First-principles data

Compound; Symmetry; Case; Functional; Result; expt.
PdZrSi; P6̄2m, No. 189; -; r2SCAN; "ρ_calc 7.583 g/cc; mean nearest-neighbour (NN) spacing 2.601 Å; unit-cell parameter a 6.640 Å; c 3.884 Å; ⟨d⟩ from the Pd site to its 12 NNs 2.854 Å"; -
Au₃AsSeS₂; Cm, No. 8; -; r2SCAN+rVV10; "ρ_calc 8.547 g/cc; mean nearest-neighbour (NN) spacing 2.337 Å; unit-cell parameter a 7.149 Å; lattice parameter b 11.21 Å; c 4.851 Å; β (conventional cell) 126.1 deg"; -
Ta₂Se; C2/m, No. 12; -; PBEsol; "ρ_calc 13.52 g/cc; mean nearest-neighbour (NN) spacing 2.669 Å; unit-cell parameter a 13.95 Å; lattice parameter b 3.382 Å; c 9.187 Å; β (conventional cell) 91.81 deg"; -
Zr3VAu2; Cm; -; PBEsol; "ρ_calc 10.55 g/cc; mean nearest-neighbour (NN) spacing 2.822 Å; unit-cell parameter a 11.23 Å; lattice parameter b 3.117 Å; c 6.690 Å; β (conventional cell) 105.0 deg"; -
Al₄CdY; F4̄3m, No. 216; -; r2SCAN; "ρ_calc 4.337 g/cc; mean nearest-neighbour (NN) spacing 2.912 Å; unit-cell parameter a 7.795 Å; ⟨d⟩ from the Cd site to its 16 NNs 3.268 Å"; -
Al₂W₃Ti₂Ta; C2, No. 5; -; r2SCAN; "ρ_calc 11.46 g/cc; mean nearest-neighbour (NN) spacing 2.569 Å; unit-cell parameter a 7.051 Å; lattice parameter b 7.122 Å; c 5.093 Å; β (conventional cell) 90.73 deg"; -
MgZrPdHg; F-43m; -; PBEsol; "ρ_calc 9.479 g/cc; mean nearest-neighbour (NN) spacing 2.886 Å; unit-cell parameter a 6.665 Å; ⟨d⟩ from the Hg site to its 8 NNs 2.886 Å"; -
SiH₄; I4̄3m, No. 217; -2.4% biaxial strain in the (111) plane; HSE06+D3; "ρ_calc 0.791 g/cc; mean nearest-neighbour (NN) spacing 1.480 Å; shortest bond length from H to its first coordination sphere 1.480 Å; longest H bond length in the first coordination shell 1.480 Å"; -
Cd₂GeSe₄; Ama2, No. 40; -; r2SCAN; "ρ_calc 5.176 g/cc; mean nearest-neighbour (NN) spacing 2.458 Å; unit-cell parameter a 7.917 Å; lattice parameter b 8.035 Å; c 12.37 Å"; -
HgNb₃Ta₂; Cmmm, No. 65; -; r2SCAN; "ρ_calc 12.77 g/cc; mean nearest-neighbour (NN) spacing 2.822 Å; unit-cell parameter a 4.670 Å; lattice parameter b 13.58 Å; c 3.450 Å; ⟨d⟩ from the Hg site to its 14 NNs 3.078 Å"; -
Ag₃SH₂; Immm, No. 71; -; r2SCAN; "ρ_calc 6.945 g/cc; mean nearest-neighbour (NN) spacing 2.081 Å; unit-cell parameter a 2.874 Å; lattice parameter b 6.014 Å; c 9.897 Å; ⟨d⟩ from the H site to its 4 NNs 1.994 Å"; -
P₂O₃; Cmc2₁, No. 36; -; r2SCAN; "ρ_calc 2.342 g/cc; mean nearest-neighbour (NN) spacing 1.628 Å; unit-cell parameter a 13.27 Å; lattice parameter b 5.249 Å; c 4.477 Å; ⟨d⟩ from the P site to its 4 NNs 1.975 Å"; P2O3 (P21/m): density = 2.135 g/cm³ (294 K, dilatometry)